Formula & Symmetry & Theory & Result \\
\hline
K$_{2}$SnF$_{8}$ & #12 & r2SCAN meta-GGA & EFG V$_{zz}$ (K) -1.90 ×10²¹ V/m²; quadrupole asymmetry parameter for potassium 0.51; magnitude of C$_{Q}$(K) 2.77 MHz; position of the highest-frequency peak in the potassium NQR spectrum 1.44 MHz; EFG V$_{zz}$ (Sn) 2.71 ×10²¹ V/m²; quadrupole asymmetry parameter for tin 0.68 \\
BaLaCrTiO$_{6}$ & #216 & r²SCAN+U & EFG V$_{zz}$ (Ti) -0.028 ×10²¹ V/m²; quadrupole asymmetry parameter for titanium 0.00; magnitude of C$_{Q}$(Ti) 0.168 MHz; position of the highest-frequency peak in the titanium NQR spectrum 0.036 MHz; EFG V$_{zz}$ (O) -4.09 ×10²¹ V/m²; quadrupole asymmetry parameter for oxygen 0.62 \\
Ra$_{4}$Pd & #10 & r²SCAN+rVV10 & EFG V$_{zz}$ (Pd) -1.89 ×10²¹ V/m²; quadrupole asymmetry parameter for palladium 0.39; magnitude of C$_{Q}$(Pd) 30.1 MHz; position of the highest-frequency peak in the palladium NQR spectrum 8.78 MHz \\
Ca4GeBi & C2/c & r2SCAN meta-GGA & EFG V$_{zz}$ (Ge) 12.4 ×10²¹ V/m²; quadrupole asymmetry parameter for germanium 0.22; magnitude of C$_{Q}$(Ge) 58.9 MHz; position of the highest-frequency peak in the germanium NQR spectrum 9.78 MHz; EFG V$_{zz}$ (Bi) 19.0 ×10²¹ V/m²; quadrupole asymmetry parameter for bismuth 0.53 \\
Fr$_{2}$GeP$_{2}$ & #72 & r²SCAN+rVV10 & EFG V$_{zz}$ (P) -8.63 ×10²¹ V/m²; quadrupole asymmetry parameter for phosphorus 0.89 \\
PdPtAu$_{2}$Sn$_{6}$ & #14 & r2SCAN meta-GGA & EFG V$_{zz}$ (Pd) 2.18 ×10²¹ V/m²; quadrupole asymmetry parameter for palladium 0.67; magnitude of C$_{Q}$(Pd) 34.7 MHz; position of the highest-frequency peak in the palladium NQR spectrum 9.71 MHz \\
YRh2PtB & P4/mmm & r2SCAN meta-GGA & EFG V$_{zz}$ (Y) 0.71 ×10²¹ V/m²; quadrupole asymmetry parameter for yttrium 0.00; EFG V$_{zz}$ (Rh) 3.29 ×10²¹ V/m²; quadrupole asymmetry parameter for rhodium 0.26; EFG V$_{zz}$ (B) 0.00 ×10²¹ V/m² \\
DyTl3 & Pm-3m & r2SCAN meta-GGA & EFG V$_{zz}$ (Dy) 0.00 ×10²¹ V/m²; EFG V$_{zz}$ (Tl) 29.1 ×10²¹ V/m²; quadrupole asymmetry parameter for thallium 0.00 \\
LaRh$_{6}$SiAs$_{3}$ & #187 & r2SCAN meta-GGA & EFG V$_{zz}$ (La) -3.38 ×10²¹ V/m²; quadrupole asymmetry parameter for lanthanum 0.00; magnitude of C$_{Q}$(La) 16.8 MHz; position of the highest-frequency peak in the lanthanum NQR spectrum 3.61 MHz; EFG V$_{zz}$ (Si) -0.19 ×10²¹ V/m²; quadrupole asymmetry parameter for silicon 0.00 \\
Pr$_{5}$B$_{2}$C$_{5}$ & #130 & r2SCAN meta-GGA & EFG V$_{zz}$ (B) -3.06 ×10²¹ V/m²; quadrupole asymmetry parameter for boron 0.01; magnitude of C$_{Q}$(B) 3.00 MHz; position of the highest-frequency peak in the boron NQR spectrum 1.50 MHz \\
PbFeNpO6 & P-31c & r²SCAN+U & EFG V$_{zz}$ (Pb) -6.74 ×10²¹ V/m²; quadrupole asymmetry parameter for lead 0.01; EFG V$_{zz}$ (Fe) 1.40 ×10²¹ V/m²; quadrupole asymmetry parameter for iron 0.02; EFG V$_{zz}$ (O) -3.51 ×10²¹ V/m²; quadrupole asymmetry parameter for oxygen 0.43 \\
Cr$_{2}$Pt$_{6}$B & #225 & r2SCAN meta-GGA & EFG V$_{zz}$ (Cr) 0.00 ×10²¹ V/m²; EFG V$_{zz}$ (B) 0.00 ×10²¹ V/m² \\
K$_{3}$Hg$_{2}$CdF$_{9}$ & #164 & r2SCAN meta-GGA & EFG V$_{zz}$ (Cd) -2.92 ×10²¹ V/m²; quadrupole asymmetry parameter for cadmium 0.00 \\
Tl$_{2}$SeOF$_{4}$ & #63 & r²SCAN+rVV10 & EFG V$_{zz}$ (F) 12.2 ×10²¹ V/m²; quadrupole asymmetry parameter for fluorine 0.21 \\
BaMn$_{2}$O$_{4}$(O$_{2}$)$_{2}$ & #70 & r2SCAN meta-GGA & EFG V$_{zz}$ (Ba) 17.3 ×10²¹ V/m²; quadrupole asymmetry parameter for barium 0.97; magnitude of C$_{Q}$(Ba) 98.9 MHz; position of the highest-frequency peak in the barium NQR spectrum 56.7 MHz; EFG V$_{zz}$ (Mn) 9.42 ×10²¹ V/m²; quadrupole asymmetry parameter for manganese 0.17 \\
Na$_{2}$AgPaS$_{4}$ & #10 & r2SCAN meta-GGA & EFG V$_{zz}$ (Ag) -2.22 ×10²¹ V/m²; quadrupole asymmetry parameter for silver 0.74; EFG V$_{zz}$ (Pa) 26.2 ×10²¹ V/m²; quadrupole asymmetry parameter for protactinium 0.96 \\